Task: estimate the r²SCAN result for Cs2PtTeO6 [P-3m1].
Answer: energy above hull 0.0 meV/atom, cohesive energy 3.92 eV/atom, density 5.84 g/cm³ and formation energy with spin-orbit coupling -1.286 eV/atom

Q: What does r²SCAN give for Y2CO [C2/c]?
A: The bulk modulus is 139 GPa.

Q: What does r²SCAN give for Ce3N4 [R-3m]?
A: The distance to the next valence band is 0.37 eV.

Q: What does r²SCAN give for TlScSiS4 [P21/m]?
A: The energy above hull is 34 meV/atom, the cohesive energy is 4.46 eV/atom, the density is 4.08 g/cm³ and the formation energy with spin-orbit coupling is -1.204 eV/atom.

Task: estimate the r²SCAN result for ScZr9O20 [P1].
Answer: electrons per atom (filled shells, Sc 3d) 1.1, band centre from the Fermi level (filled shells, Sc 3d) -2.45 eV, electrons per atom (filled shells, Zr 4d) 1.7, band centre from the Fermi level (filled shells, Zr 4d) -3.12 eV, electrons per atom (filled shells, O 2p) 4.9 and band centre from the Fermi level (filled shells, O 2p) -2.11 eV

Q: What does r²SCAN give for BaRhPuS3 [Cmcm]?
A: The electrons per atom (filled shells, Ba 5p) is 6.0, the band centre from the Fermi level (filled shells, Ba 5p) is -13.35 eV, the electrons per atom (filled shells, Rh 4d) is 8.1, the band centre from the Fermi level (filled shells, Rh 4d) is -2.39 eV, the electrons per atom (filled shells, Pu 6d) is 2.5 and the electrons per atom (filled shells, Pu 5f) is 5.2.

Q: What does r2SCAN+U give for CaMo2O4 [Pmmn]?
A: The elastic constant (C44) is 43.6 GPa, the elastic constant (C55) is 49.3 GPa and the elastic constant (C66) is 24.4 GPa.

Q: What does r²SCAN give for Ni3Pt2Au [P4/mmm]?
A: The interband ε2 (3 eV) is 12 and the interband ε2 (5 eV) is 5.4.